First-principles data

1. A-lanthanum oxide, Cu(La), charge -1, spin 1/2, about Cs symmetry, nucleus: La with 7 O at 2.36 to 2.82 Å, 4.03 Å from the atom with the most spin, mean of 2 alike: HSE06 (remark: hardly checked against measurements for such a metal; the isotropic part lacks core polarization) ¹³⁹La Fermi contact hyperfine coupling 9.39 MHz, anisotropic ¹³⁹La hyperfine coupling constant b (A∥ = a + 2b) 1.87 MHz